Computed values

r2SCAN gives LaIrZn (Pnma) a quadrupole coupling size (Ir) of 419 MHz and a highest NQR line (Ir) of 230 MHz.